rVV10 predicts that At2Br5Cl (Cm, monoclinic) has a formation energy of -0.49 eV/atom.

DFT-r2SCAN gives substitutional zinc on the copper site (ZnCu) (next to 3 Ag and 9 Cu) in Cu2Ag3 (R-3m, rhombohedral) (substitution level 1/16) a lattice constant a of 2.809 Å, a lattice constant c of 66.57 Å, a mean distance from the doped site to its 12 nearest neighbours of 2.716 Å and a change in volume per atom of 0.327 %.

rVV10 predicts that Ta9As2Te16 (P1, triclinic) (middle impurity pair) has a density of states within about 0.4 eV of the Fermi level of 0.419 states/eV per atom.

SG4 gives NbLa2MgO6(11-20) (R-3, rhombohedral) (11.4 Å thick layer) (remark: doubtful: it includes the strain energy of another functional's geometry) a surface energy of 0.90 J/m2.